First-principles data

When a (10-10) film of PtSb (about 11 Å thick, with Pb for the outermost Sb) is calculated with revPBE, the density of states within about 0.2 eV of the Fermi level is 0.496 states/eV per atom.
We ran PBEsol on a $\mathrm{V_{In}}^{0}$ center (site 2 of 2) in a sheet of InGaTe$_{2}$ (36-atom cell, chemical potentials of the pure elements) (remark: doubtful: it includes the strain energy of another functional's geometry) and found that its defect formation energy is 2.51 eV.
When a $\mathrm{In_{Ge}}$ center (site 2 of 2) in Ge$_{5}$HfN$_{8}$ in No. 82 (substitution level 1/10) is calculated with PBEsol, the lattice constant a is 7.006 Å, the lattice constant c is 6.992 Å, the mean distance from the doped site to its 4 nearest neighbours is 2.132 Å and the change in volume per atom is 2.671 %.
When ThRhAl in P-62m is calculated with r²SCAN, the density of states within about 0.2 eV of the Fermi level is 0.596 states/eV per atom.
When a sheet of Hf4Se4Te3S in P3m1 (1 layer) is calculated with PBE+D3(BJ), the energy of formation is -1.07 eV per atom.
We ran PBE0@PBE on the (11-20) facet of Mg$_{3}$ZnO$_{4}$ in No. 156 (film thickness 6.4 Å) and found that its calculated smallest direct gap is 4.929 eV.
When Sb substituting for Si in HfSiO4 in Cmmm (1 in 4) is calculated with PBEsol, the calculated widest gap near the Fermi level is 0.793 eV and the calculated gap between filled and empty levels is 0.000 eV. Experimentally, undoped HfSiO4 (amorphous) has a band gap of 6.0 eV.
We ran PBEsol on the (10-10) surface of Cu2InAlO4 in P-3m1 (10.6 Å film) and found that its ionization potential is 4.96 eV.